First-principles data

When P at the O position (next to 3 Ga) in hexagonal In$_2$GaAlO$_6$ in No. 187 (4.17% P) is calculated with GGA-PBEsol (remark: doubtful: the moment doesn't fit the electron count, so bands are partly filled on this k-mesh), the cell spin magnetic moment is 0.876 μ_B and the maximum site-projected spin moment is 0.247 μ_B. When Ge substituting for Si (5-fold site) in CeIr2Si2 in Cmme (1 in 12) is calculated with LDA (remark: doubtful), the cell spin magnetic moment is 1.295 μ_B.